r²SCAN predicts that Sc5YSe6 [C2/m] has a volume-normalized absorption cross section of a small nanosphere in water (400–700 nm) of 42 μm²/μm³ and a volume-normalized absorption cross section of a small nanosphere in water (700–1350 nm) of 9.2 μm²/μm³.